Computed values

rev-vdW-DF2 gives lead tin oxide (PbSn3O4) (Cm, no. 8) a calculated direct band gap of 1.521 eV. HSE06@PBE predicts that Ge3Cl8 (P2_1/c, no. 14) (+1.6% axial strain in the [010] direction) has a calculated direct band gap of 2.416 eV. HSE06@PBE gives ordered Ge0.5Si0.5O2 (P2_1, no. 4) (under biaxial strain of -1.5% in the (001) plane, other dimensions fixed) a calculated direct band gap of 6.110 eV. In experiments on Ga0.75Al0.25As (alloy, F-43m), the band gap is 1.81 eV (film, 300 K, direct, reflectivity). HSE06@PBE predicts that Ga3AlAs4 (Pmm2) has a calculated direct band gap of 1.559 eV. DFT (PBEsol) gives Ruddlesden-Popper strontium orthotitanate (I4/mmm, no. 139) (at 8 gigapascals) a calculated direct band gap of 2.146 eV. HSE03 predicts that CuAu-ordered GaAlN2 (P-4m2) has a calculated direct band gap of 3.940 eV. HSE06 hybrid DFT gives InAl3As4 (Cm) (+2% uniaxial strain along [001]) a calculated direct band gap of 1.937 eV. HSE06@PBE gives Si2N2O (Cmc21) (+1% biaxial strain in the (001) plane) a calculated direct band gap of 6.363 eV.